Computed values

| compound | space group | case | method | displacement of F off the lattice site [Å] |
|---|---|---|---|---|
| molybdenum (Mo) | Im-3m | B-F pair, with B interstitial and F substituting off-center for Mo,, pair at 3.09 Å in a cell of 108 lattice sites, bridged by 2 host atoms, 6 Mo in the first shell of B, 5 in that of F | r²SCAN | 1.09 |